r2SCAN+rVV10 run on vitreous SrTiO3, reaction Sr-O + NH3 → Sr-NH2 + H-O of one molecule with one Sr-O bond, at one 2.54 Å bond picked for a low transition state, with the attacked Sr bonded to 6 O, and the leaving O to 1 Ti and 3 Sr at angles of 98°, 109° and 133° to the bond, in the product (remark: a learned potential made the glass; other bonds change too; the attacked bond doesn't fully break) finished: partial charge of the attacked strontium from Bader analysis = 1.62 e, QTAIM charge of the leaving O atom = -1.39 e, Bader charge on the N atom of the molecule = -1.43 e, QTAIM charge of the transferred H atom = 0.60 e